Simulation summary

With r2SCAN+SOC, we obtain for hole carriers in Bi<sub>2</sub>Si<sub>2</sub>O<sub>7</sub> (C2/m) a thermopower S with 1e+18 carriers/cm³ at 900 K of 703 uV/K, a thermopower S with 1e+19 carriers/cm³ at 900 K of 505 uV/K, a thermopower S with 1e+20 carriers/cm³ at 900 K of 308 uV/K and a thermopower S with 1e+21 carriers/cm³ at 900 K of 128 uV/K.
Calculations on mobile electrons in full-Heusler Fe<sub>2</sub>NbAl (Fm-3m) with r2SCAN+SOC (remark: The undoped crystal's own electrons and holes change the coefficient by 10 μV/K or more up to 10¹⁹ per cm³ at 600 K and up to 10²⁰ at 900 K, and the second set's often at heavier doping and lower temperature too. Those values, of which some even have their sign reversed, hang on the gap, and on giving electrons and holes the same relaxation time) yield a thermopower S with 1e+18 carriers/cm³ at 900 K of 88 uV/K, a thermopower S with 1e+19 carriers/cm³ at 900 K of -51 uV/K, a thermopower S with 1e+20 carriers/cm³ at 900 K of -402 uV/K and a thermopower S with 1e+21 carriers/cm³ at 900 K of -256 uV/K.
With r2SCAN+SOC, we obtain for hole carriers in sodium zinc fluoride (NaZnF<sub>3</sub>) (Pnma) a thermopower S with 1e+18 carriers/cm³ at 900 K of 839 uV/K, a thermopower S with 1e+19 carriers/cm³ at 900 K of 640 uV/K, a thermopower S with 1e+20 carriers/cm³ at 900 K of 442 uV/K and a thermopower S with 1e+21 carriers/cm³ at 900 K of 243 uV/K.
Calculations on holes in chalcopyrite LiInTe2 (I-42d) with r2SCAN+SOC yield a thermopower S with 1e+18 carriers/cm³ at 900 K of 657 uV/K, a thermopower S with 1e+19 carriers/cm³ at 900 K of 460 uV/K, a thermopower S with 1e+20 carriers/cm³ at 900 K of 268 uV/K and a thermopower S with 1e+21 carriers/cm³ at 900 K of 108 uV/K.
With r2SCAN+SOC, we obtain for hole carriers in Zn<sub>2</sub>TeSe (P-4m2) a thermopower S with 1e+18 carriers/cm³ at 900 K of 624 uV/K, a thermopower S with 1e+19 carriers/cm³ at 900 K of 428 uV/K, a thermopower S with 1e+20 carriers/cm³ at 900 K of 245 uV/K and a thermopower S with 1e+21 carriers/cm³ at 900 K of 109 uV/K.
With r2SCAN+SOC, we obtain for holes in SrCaMo2O8 (I-4m2) (remark: The holes are so heavy that they may hop rather than move in bands, which the calculation assumes) a thermopower S with 1e+18 carriers/cm³ at 900 K of 910 uV/K, a thermopower S with 1e+19 carriers/cm³ at 900 K of 711 uV/K, a thermopower S with 1e+20 carriers/cm³ at 900 K of 513 uV/K and a thermopower S with 1e+21 carriers/cm³ at 900 K of 314 uV/K.
Calculations on holes in HoAs (Fm-3m) with r2SCAN+SOC (remark: The undoped crystal's own electrons and holes change the coefficient by 10 μV/K or more up to 10²⁰ per cm³ at 300 K, up to 10²¹ at 600 K and up to 10²¹ at 900 K, and the second set's often at heavier doping and lower temperature too. Those values, of which some even have their sign reversed, hang on the overlap, and on giving electrons and holes the same relaxation time. r2SCAN can close a real gap. In the DFT code and without spin-orbit coupling, HSE06 gives these bands no gap) yield a thermopower S with 1e+18 carriers/cm³ at 900 K of -19 uV/K, a thermopower S with 1e+19 carriers/cm³ at 900 K of -18 uV/K, a thermopower S with 1e+20 carriers/cm³ at 900 K of -15 uV/K and a thermopower S with 1e+21 carriers/cm³ at 900 K of 28 uV/K.
Calculations on hole carriers in SrBiO<sub>2</sub>I (Cmcm) with r2SCAN+SOC yield a thermopower S with 1e+18 carriers/cm³ at 900 K of 798 uV/K, a thermopower S with 1e+19 carriers/cm³ at 900 K of 599 uV/K, a thermopower S with 1e+20 carriers/cm³ at 900 K of 402 uV/K and a thermopower S with 1e+21 carriers/cm³ at 900 K of 210 uV/K.
With r2SCAN+SOC, we obtain for holes in C3H9Li2NO7S (P-1) (remark: The holes are so heavy that they may hop rather than move in bands, which the calculation assumes) a thermopower S with 1e+18 carriers/cm³ at 900 K of 871 uV/K, a thermopower S with 1e+19 carriers/cm³ at 900 K of 673 uV/K, a thermopower S with 1e+20 carriers/cm³ at 900 K of 474 uV/K and a thermopower S with 1e+21 carriers/cm³ at 900 K of 277 uV/K.
Calculations on electrons in Zr2Ni2InBi (I-42d) with HSE06+SOC yield a thermopower S with 1e+18 carriers/cm³ at 900 K of -160 uV/K, a thermopower S with 1e+19 carriers/cm³ at 900 K of -250 uV/K, a thermopower S with 1e+20 carriers/cm³ at 900 K of -266 uV/K and a thermopower S with 1e+21 carriers/cm³ at 900 K of -104 uV/K.
Calculations on mobile electrons in lithium titanium oxide (Li<sub>2</sub>Ti<sub>6</sub>O<sub>13</sub>) (C2/m) with HSE06+SOC (remark: The electrons are so heavy that they may hop rather than move in bands, which the calculation assumes) yield a thermopower S with 1e+18 carriers/cm³ at 900 K of -857 uV/K, a thermopower S with 1e+19 carriers/cm³ at 900 K of -658 uV/K, a thermopower S with 1e+20 carriers/cm³ at 900 K of -460 uV/K and a thermopower S with 1e+21 carriers/cm³ at 900 K of -261 uV/K.
With r2SCAN+SOC, we obtain for mobile electrons in Cd<sub>2</sub>(SO<sub>4</sub>)(OH)<sub>2</sub> (C2/c) a thermopower S with 1e+18 carriers/cm³ at 900 K of -527 uV/K, a thermopower S with 1e+19 carriers/cm³ at 900 K of -331 uV/K and a thermopower S with 1e+20 carriers/cm³ at 900 K of -150 uV/K.
With r2SCAN+SOC, we obtain for electrons in AgCu2NbSe4 (P-42m) a thermopower S with 1e+18 carriers/cm³ at 900 K of -705 uV/K, a thermopower S with 1e+19 carriers/cm³ at 900 K of -510 uV/K, a thermopower S with 1e+20 carriers/cm³ at 900 K of -316 uV/K and a thermopower S with 1e+21 carriers/cm³ at 900 K of -143 uV/K.
Calculations on hole carriers in AgCuHgSiSe<sub>4</sub> (I-4) with r2SCAN+SOC (remark: The undoped crystal's own electrons and holes change the coefficient by 10 μV/K or more up to 10¹⁸ per cm³ at 300 K, up to 10¹⁹ at 600 K and up to 10²⁰ at 900 K, and the second set's often at heavier doping and lower temperature too. Those values, of which some even have their sign reversed, hang on the gap, and on giving electrons and holes the same relaxation time. r2SCAN usually makes a gap too narrow. HSE06 gives these bands a gap of 0.80 eV) yield a thermopower S with 1e+18 carriers/cm³ at 900 K of -97 uV/K, a thermopower S with 1e+19 carriers/cm³ at 900 K of -50 uV/K, a thermopower S with 1e+20 carriers/cm³ at 900 K of 273 uV/K and a thermopower S with 1e+21 carriers/cm³ at 900 K of 193 uV/K.
Calculations on electrons in Y2SnSe4 (C2/m) with r2SCAN+SOC (remark: The undoped crystal's own electrons and holes change the coefficient by 10 μV/K or more up to 10¹⁸ per cm³ at 900 K, and the second set's often at heavier doping and lower temperature too. Those values hang on the gap, and on giving electrons and holes the same relaxation time. r2SCAN usually makes a gap too narrow. HSE06 gives these bands a gap of 1.20 eV) yield a thermopower S with 1e+18 carriers/cm³ at 900 K of -552 uV/K, a thermopower S with 1e+19 carriers/cm³ at 900 K of -478 uV/K, a thermopower S with 1e+20 carriers/cm³ at 900 K of -284 uV/K and a thermopower S with 1e+21 carriers/cm³ at 900 K of -105 uV/K.
Calculations on electrons in CaAs (P-62m) with HSE06+SOC yield a thermopower S with 1e+18 carriers/cm³ at 900 K of -211 uV/K, a thermopower S with 1e+19 carriers/cm³ at 900 K of -274 uV/K, a thermopower S with 1e+20 carriers/cm³ at 900 K of -232 uV/K and a thermopower S with 1e+21 carriers/cm³ at 900 K of -94 uV/K.